HSE06 on r²SCAN geometries run on InGaZnO4 quenched into the amorphous state at 3 K ps⁻¹, Zn atom (bonded to 4 O at 1.91 to 2.13 Å), pristine structure from quench run 8 (remark: such values missed their lab check; a learned potential made the glass) finished: QCC C_Q for Zn-67 = -28.1 MHz